Computed values

- cubic InAt [Fm-3m, cubic]: PET-MAD-S 1.6 (machine-learned potential) C<sub>11</sub> 45.09 GPa, C<sub>12</sub> 6.35 GPa, C<sub>44</sub> -1.28 GPa